Calculated properties

* 1 µm of GaAs, doped to 2e15 cm⁻³: PBE bands matched to HSE06, with golden-rule ionisation and PBE phonon scattering in an energy-diffusion equation field at which holes ionise 10⁴ times per cm 0.296 MV/cm